Computed values

DFT-r2SCAN run on tetragonal AgCr₄MnSe₈ [I-4m2], point defect S_Se (next to 3 Cr and 1 Mn), 1 in every 16 substituted finished: unit-cell edge length a = 7.518 Å, lattice constant c = 10.62 Å, average distance from the impurity site to the 4 nearest atoms = 2.459 Å, ΔV/V (per-atom volumes) = -0.923 %
DFT-r2SCAN run on rhombohedral Pb₃SnSeTe₃ [R3m], point defect As_Te (site 1 of 3), 1 in every 12 substituted finished: unit-cell edge length a = 4.481 Å, lattice constant c = 44.61 Å, average distance from the impurity site to the 6 nearest atoms = 3.041 Å, ΔV/V (per-atom volumes) = -1.560 %
DFT-r2SCAN run on orthorhombic Sc₂IrInO₈ [Cmmm] finished: unit-cell edge length a = 6.635 Å, cell length b = 6.752 Å, lattice constant c = 6.464 Å
DFT-r2SCAN run on triclinic Si₆CSn₄Ge [P1], point defect As_Sn (site 2 of 4), 1 in every 12 substituted finished: unit-cell edge length a = 5.632 Å, cell length b = 6.865 Å, lattice constant c = 7.974 Å, average distance from the impurity site to the 4 nearest atoms = 2.527 Å, ΔV/V (per-atom volumes) = -1.036 %